Calculated properties

[r2SCAN+rVV10] Cs2Se3S2 [Cm]: total magnetic moment per atom = 0.00 μ_B/atom